H2I3 (Fdd2); rVV10; E_form -0.24 eV/atom
tetragonal Sc4NiCu3 (P4/mmm, no. 123); TM; E_form -0.26 eV/atom
Rb2K2AuICl2 (P2/m); rev-vdW-DF2; E_form -1.55 eV/atom
K2NaInBr4 (P2/m); r2SCAN; E_form -1.69 eV/atom
monoclinic LiVSe3 (Cm, no. 8); r2SCAN; E_form -0.77 eV/atom
monoclinic AgGaTe2O8 (C2/m, no. 12); LDA (remark: doubtful: it includes the strain energy of another functional's geometry); E_form -1.11 eV/atom
tetragonal Rh2ZnAl (P4/mmm, no. 123); PET-MAD-S 1.6 (machine-learned potential); E_form -0.86 eV/atom
rhombohedral Y2ZrN2 (R-3m, no. 166); LDA (remark: doubtful: it includes the strain energy of another functional's geometry); E_form -1.69 eV/atom
monoclinic Cd5SSeTe3 (Cm, no. 8); PBEsol; E_form -0.45 eV/atom
trigonal Sr3Mg2Cu2As4 (P-3m1, no. 164); PBEsol; E_form -0.87 eV/atom
trigonal ScCuSe2 (P-3m1, no. 164); WC (remark: doubtful: it includes the strain energy of another functional's geometry); E_form -1.07 eV/atom
rhombohedral Zr6CN5 (R32, no. 155); r²SCAN+rVV10; E_form -1.42 eV/atom
orthorhombic BaAu2InS4 (I222, no. 23); r2SCAN; E_form -0.91 eV/atom
rhombohedral SnGeSeTe (R3m, no. 160); WC (remark: doubtful: it includes the strain energy of another functional's geometry); E_form -0.25 eV/atom
orthorhombic Cs2MgCdAsP (I2_12_12_1, no. 24); SCAN (remark: doubtful: it includes the strain energy of another functional's geometry); E_form -0.64 eV/atom
tetragonal ZrTa2Ru3 (P4/mmm, no. 123); PET-MAD-S 1.6 (machine-learned potential); E_form -0.49 eV/atom
cubic MgScPtRh (F-43m, no. 216); PBEsol; E_form -0.92 eV/atom
rhombohedral GaAl3N3As (R3m, no. 160); LAK; E_form -0.76 eV/atom
rhombohedral KNa2LaI6 (R3, no. 146); r2SCAN; E_form -1.77 eV/atom
tetragonal CrMoNi8 (P4/m, no. 83); PBEsol; E_form -0.06 eV/atom
orthorhombic Ti6HfNb2In3 (Cmmm, no. 65); HSE06; E_form -0.13 eV/atom
rhombohedral Mg2CdZn2O5 (R3m, no. 160); PBEsol; E_form -1.82 eV/atom
monoclinic Lu2HfZrN2O4 (C2, no. 5); MACE-MPA-0+D3(BJ) (machine-learned potential); E_form -2.98 eV/atom
tetragonal Sc2AuIn (P4/mmm, no. 123); PBEsol; E_form -0.67 eV/atom